Simulation summary

PET-OMat-S (machine-learned potential) gives Ba3In2Ge4 (C2/m) an E_form of -0.49 eV atom⁻¹.

DFT (r2SCAN) predicts that In5NP2Sb2 (R3m) has a lattice constant a of 4.219 Å, a c-axis lattice parameter of 52.66 Å, a ρ_calc of 5.483 g/cm³, a mean NN distance of 2.516 Å and a minimum interatomic distance of 2.152 Å.

DFT (PBEsol) predicts that CuGe2P3 (Imm2) has an electronic density of states near the Fermi level (within about 0.4 eV) of 0.116 states/eV per atom.

DFT (PBEsol) predicts that RuIr3Pt2Ni2Si8 (Cm) has an E_form of -0.61 eV atom⁻¹.

DFT (LDA) predicts that the (11-20) Sc2In2S surface (R-3m) (film thickness 8.7 Å) has a work function φ of 3.40 eV.

DFT (PBEsol) gives Mg2ZnHgSi4As8 (Pm) a mean bond length at the Hg site for 4-fold coordination of 2.642 Å and a mean bond length at the Zn site for 4-fold coordination of 2.492 Å.

hybrid DFT (HSE06) predicts that neutral Mo on the Te site (Mo(Te)) (site 2 of 5) in WMo3Se3Te5 (P1) (pure-element reservoirs, 24-atom supercell) (remark: doubtful: it includes the strain energy of another functional's geometry) has an energy of formation of 4.20 eV.

vdW-DF-cx gives CoNiInSb (Pmma) a net spin moment of 0.17 μB/atom.

WC gives a neutral Sr monovacancy (v(Sr)) (site 2 of 2) in Sr4MoVO8 (Cmmm) (28-atom host supercell) an electronic density of states near the Fermi level (within about 0.4 eV) of 0.319 states/eV per atom and a maximum site-projected spin moment of 0.802 μ_B.

DFT (LDA) gives Zr4MoGe3 (I4/mcm) a calculated bandgap energy of 0.00 eV.

hybrid DFT (HSE06) gives Sb substituting for Bi in Pt5GaBi (P4/mmm) (1 in 4) a substitution energy E_sub of -0.95 eV.

hybrid DFT (HSE06) predicts that neutral Te on the Se site (Te(Se)) (site 3 of 3) in Pb6Se5Te (Pmmm) (24-atom host supercell) has a calculated maximum bandgap in the neighbourhood of the Fermi energy of 0.695 eV and a calculated energy gap between occupied and unoccupied states of 0.695 eV.

vdW-DF3-opt2 predicts that the (010) Sr5CaO6 surface (C2/m) (film thickness 5.4 Å) (remark: doubtful: it includes the strain energy of another functional's geometry) has an E_surf of 1.46 J/m^2.

DFT (r2SCAN) gives PbHg3Te4 (P-43m) a lattice constant a of 6.762 Å.

PET-OMat-S (machine-learned potential) predicts that a neutral Sr vacancy (site 2 of 2) in Sr3ScIn12 (P4/mmm) (32-atom cell, from the pure elements) has an energy of formation of 1.88 eV.

DFT (PBEsol) predicts that the (100) Ba3LaO4 surface (I4/mmm) (film thickness 13.4 Å) has an E_surf of 0.39 J/m^2.

MACE-MPA-0 (machine-learned potential) predicts that neutral Mg on the Sc site (Mg(Sc)) in MgScZr2 (Pmm2) (pure-element reservoirs, 32-atom supercell) has an energy of formation of 0.15 eV.

DFT (r2SCAN) gives Nb on the W site (Nb(W)) in a sheet of Ag2WSe4 (on 1 of 4 sublattice sites) a work function φ of 5.73 eV.

DFT (r2SCAN) gives the (110) FePdAl2 surface (P4/mmm) (film thickness 8.3 Å) an electronic density of states near the Fermi level (within about 0.2 eV) of 0.469 states/eV per atom, a spin polarization near EF of -27.63 % and a maximum site-projected spin moment of 2.384 μ_B.

HSE03 gives the (100) La5SnTe4 surface (I4/m) (film thickness 10.2 Å) a calculated bandgap energy of 0.00 eV.

DFT (PBEsol) predicts that Pd on the Ni site (Pd(Ni)) in FeNiAu2 (P4mm) (on 1 of 8 sublattice sites) has an electronic density of states near the Fermi level (within about 0.4 eV) of 0.755 states/eV per atom, a spin polarization near EF of -55.92 %, a net spin magnetic moment per cell of 26.51 μ_B and a maximum site-projected spin moment of 2.822 μ_B.

MACE-MPA-0 (machine-learned potential) predicts that neutral Pt on the Te site (Pt(Te)) (site 2 of 2) in Pt3S2Se2Te2 (P3m1) (pure-element reservoirs, 36-atom supercell) (remark: doubtful: it includes the strain energy of another functional's geometry) has an energy of formation of 1.31 eV.

DFT (PBEsol) gives a (11-20) slab of BaSrPtSi (thickness ≈ 11 Å, indices referred to the ordered cell) a calculated bandgap energy of 0.00 eV.

hybrid DFT (HSE06) predicts that the (11-20) ScCuIn surface (P63/mmc) (film thickness 9.0 Å) has a work function φ of 4.29 eV.

DFT (r2SCAN) gives Sn on the Tl site (Sn(Tl)) in Li3Tl (Fm-3m) (on 1 of 8 sublattice sites) a substitution energy E_sub of -0.67 eV.

r2SCAN+D3(BJ) predicts that Rb2Ti6O13 (C2/m) has a calculated maximum bandgap in the neighbourhood of the Fermi energy of 3.200 eV and a calculated energy gap between occupied and unoccupied states of 3.200 eV.

DFT (PBEsol) gives Fe5Sn (C2/m) (remark: without LO-TO splitting) a highest optical phonon frequency at Γ of 330 cm^-1.

DFT (PBEsol) predicts that Se on the F site (Se(F)) in Pb2SO4F2 (C2/c) (on 1 of 8 sublattice sites) (remark: doubtful: two programs disagree under PBEsol) has a maximum site-projected spin moment of 0.477 μ_B.

optB86b-vdW gives Zn substituting for Si (site 1 of 3) in open-framework Si (Si24) (Cmcm) (1 in 60) (remark: doubtful: the moment doesn't fit the electron count, so bands are partly filled on this k-mesh) a net spin magnetic moment per cell of 0.997 μ_B and a maximum site-projected spin moment of 0.151 μ_B.

LAK gives a neutral S interstitial in MgSnS2 (Pmmm) (24-atom cell, from the pure elements) (remark: doubtful: it includes the strain energy of another functional's geometry) an energy of formation of 1.16 eV.

As measured, LiTaO3 (R3c) has a band gap of 4.8 eV. BEEF-vdW predicts that ferroelectric LiTaO3 (R3c) has a calculated maximum bandgap in the neighbourhood of the Fermi energy of 3.877 eV and a calculated energy gap between occupied and unoccupied states of 3.877 eV.

PBEsol+DMFT gives a 2D sheet of NiBi2F8 (C2/m) (layer number N = 1) (remark: not the ground state) a max. long-lived d moment (PM state) of 1.939 μ_B and a largest unscreened (instantaneous) d-shell local moment of 1.954 μ_B.